{"formula": "gaseous FeCl(CO)3", "case": "name: tricarbonylchloroiron", "xc": "binary-encounter-Bethe (BEB) theory on Hartree-Fock orbitals with an ωB97M-V threshold", "remark": "not checked against measurements; Hartree-Fock's electronic state may differ from DFT's; a ground state's spin is unsure", "⟨σ_ion v⟩ for Maxwellian electrons at kT_e = 2 eV [m³/s]": 2.5e-16, "⟨σ_ion v⟩ for Maxwellian electrons at kT_e = 3 eV [m³/s]": 2e-15, "⟨σ_ion v⟩ for Maxwellian electrons at kT_e = 5 eV [m³/s]": 1.3e-14, "⟨σ_ion v⟩ for Maxwellian electrons at kT_e = 10 eV [m³/s]": 7.5e-14}
{"formula": "gaseous PCl2(NHMe)", "case": "name: dichloro(methylamino)phosphine", "xc": "binary-encounter-Bethe (BEB) theory on Hartree-Fock orbitals with an ωB97M-V threshold", "remark": "not checked against measurements", "⟨σ_ion v⟩ for Maxwellian electrons at kT_e = 2 eV [m³/s]": 2.9e-16, "⟨σ_ion v⟩ for Maxwellian electrons at kT_e = 3 eV [m³/s]": 2.6e-15, "⟨σ_ion v⟩ for Maxwellian electrons at kT_e = 5 eV [m³/s]": 1.8e-14, "⟨σ_ion v⟩ for Maxwellian electrons at kT_e = 10 eV [m³/s]": 9.6e-14}
{"formula": "gaseous WCl3", "case": "name: tungsten trichloride", "xc": "binary-encounter-Bethe (BEB) theory on Hartree-Fock orbitals with an ωB97M-V threshold", "remark": "not checked against measurements; Hartree-Fock's electronic state may differ from DFT's", "⟨σ_ion v⟩ for Maxwellian electrons at kT_e = 2 eV [m³/s]": 3.8e-16, "⟨σ_ion v⟩ for Maxwellian electrons at kT_e = 3 eV [m³/s]": 2.9e-15, "⟨σ_ion v⟩ for Maxwellian electrons at kT_e = 5 eV [m³/s]": 1.9e-14, "⟨σ_ion v⟩ for Maxwellian electrons at kT_e = 10 eV [m³/s]": 9.7e-14}
{"formula": "gaseous Si(CH2Ph)F3", "case": "name: (benzyl)trifluorosilane", "xc": "binary-encounter-Bethe (BEB) theory on Hartree-Fock orbitals with an ωB97M-V threshold", "remark": "not checked against measurements", "⟨σ_ion v⟩ for Maxwellian electrons at kT_e = 2 eV [m³/s]": 4.6e-16, "⟨σ_ion v⟩ for Maxwellian electrons at kT_e = 3 eV [m³/s]": 3.3e-15, "⟨σ_ion v⟩ for Maxwellian electrons at kT_e = 5 eV [m³/s]": 2.1e-14, "⟨σ_ion v⟩ for Maxwellian electrons at kT_e = 10 eV [m³/s]": 1.1e-13}